DFT results

## β-AgBiSe₂, biaxially strained by -2.4% in the (112̄0) plane
PBEsol results
E_strain: 8.672 meV per atom
avg. in-plane stress (+ = tension): -2.460 GPa

## GeSi2O6 (space group C2), +1.5% shear strain between [010] and [100]
PET-OMat-S (machine-learned potential) results
E_strain: 0.290 meV per atom
shear stress: 0.454 GPa

## ZrMoC₂ (space group #123), biaxially strained by +0.75% in the (001) plane
PET-OMAD-S (machine-learned potential) results
E_strain: 2.353 meV per atom
avg. in-plane stress (+ = tension): 4.377 GPa

## La2PbTiO6 (space group R-3), +3.6% biaxial strain in the (0001) plane
MACE-MPA-0+D3(BJ) (machine-learned potential) results
E_strain: 35.48 meV per atom
avg. in-plane stress (+ = tension): 9.978 GPa

## LiIrAu (space group #74), -3.6% [100] uniaxial strain, lateral dimensions fixed
PBEsol results
remark: doubtful
E_strain: 24.98 meV per atom

## ordered ZrS₁.₅Se₀.₅, sheet, strained +1.6% along both in-plane axes
PBEsol results
E_strain: 6.176 meV per atom
avg. in-plane σ2D (tension > 0): 1.709 N/m

## 2H graphite (C), biaxially strained by -1% in the (0001) plane
rev-vdW-DF2 results
E_strain: 7.288 meV per atom
avg. in-plane stress (+ = tension): -13.08 GPa

## ScZnInO4 (space group R3m), +3% shear strain between [0001] and [1-100]
PET-OMAD-S (machine-learned potential) results
E_strain: 1.807 meV per atom
shear stress: 1.527 GPa

## In₈Te₂Se₅S, sheet, -1.5% in-plane uniaxial strain perpendicular to the shortest lattice vector
MACE-MPA-0 (machine-learned potential) results
E_strain: 1.168 meV per atom
σ2D (uniaxial, tensile positive): -0.671 N/m

## AuAg2Bi2 (space group Cmce), +2.4% biaxial strain in the (100) plane
PBEsol results
E_strain: 7.782 meV per atom
avg. in-plane stress (+ = tension): 1.680 GPa

## ZrSi₂O₆ (space group #21), biaxially strained by +2.4% in the (001) plane
SevenNet-0 (machine-learned potential) results
E_strain: 6.304 meV per atom
avg. in-plane stress (+ = tension): 2.412 GPa

## NbTi₃Si₂Ge₂ (space group #47), +2.25% [010] uniaxial strain, lateral dimensions fixed
PBEsol results
E_strain: 3.199 meV per atom
stress along the uniaxial loading direction (positive for tension): 3.709 GPa

## As2Sb2SeTe5 (space group Pm), +1% biaxial strain in the (001) plane
SevenNet-0+D3(BJ) (machine-learned potential) results
E_strain: 0.806 meV per atom
avg. in-plane stress (+ = tension): 0.453 GPa

## CsBrF (space group I4/mmm), +1.5% biaxial strain in the (001) plane, other dimensions held
PBE results
E_strain: 1.899 meV per atom
avg. in-plane stress (+ = tension): 0.638 GPa

## NbWS3Se (space group C2/m), -1.5% biaxial strain in the (100) plane
PBE+D3(BJ) results
E_strain: 6.625 meV per atom
avg. in-plane stress (+ = tension): -3.661 GPa

## AlPO₄ (space group #82), biaxially strained by -2.25% in the (001) plane, cell otherwise fixed
LDA results
E_strain: 1.645 meV per atom
avg. in-plane stress (+ = tension): -0.869 GPa

## CaAgGe (space group #189), biaxially strained by +1.5% in the (0001) plane, cell otherwise fixed
SevenNet-l3i5 (machine-learned potential) results
E_strain: 3.474 meV per atom
avg. in-plane stress (+ = tension): 1.629 GPa

## In₂GaAl₃N₆ (space group #157), uniaxial [0001] strain of +2.4%
MACE-MPA-0+D3(BJ) (machine-learned potential) results
E_strain: 6.969 meV per atom
stress along the uniaxial loading direction (positive for tension): 7.630 GPa

## InGaSeTe (space group P3m1), +3.6% shear strain between [11-20] and [1-100]
PBE+D3(BJ) results
E_strain: 2.867 meV per atom
shear stress: 0.863 GPa

## hexagonal-diamond Ge (space group #194), biaxially strained by +3.6% in the (101̄0) plane, cell otherwise fixed
optB86b-vdW results
remark: doubtful: it includes the strain energy of another functional's geometry
E_strain: 16.12 meV per atom

## InCrO₃ (space group #161), biaxially strained by -1% in the (101̄0) plane
MACE-MPA-0 (machine-learned potential) results
E_strain: 1.950 meV per atom
avg. in-plane stress (+ = tension): -2.731 GPa

## ordered CdS₀.₁₂₅Se₀.₈₇₅ (space group #6), under +6.75% shear between [100] and [001]
PBEsol results
E_strain: 5.156 meV per atom
shear stress: 0.875 GPa

## WMo3S3Se5 (space group P3m1), -3.6% biaxial strain in the (0001) plane, other dimensions held
PBE+D3(BJ) results
E_strain: 42.30 meV per atom
avg. in-plane stress (+ = tension): -10.56 GPa

## beta-CuCl, -3% [112̄0] uniaxial strain, lateral dimensions fixed
SevenNet-l3i5+D3(BJ) (machine-learned potential) results
E_strain: 3.851 meV per atom
stress along the uniaxial loading direction (positive for tension): -2.232 GPa